VAu₇ (#225), lattice parameters set to VRh₇ values | PBEsol+DMFT | largest persistent d-electron local moment in the paramagnet 3.112 Bohr magnetons | largest instantaneous d-shell moment m_inst 3.350 Bohr magnetons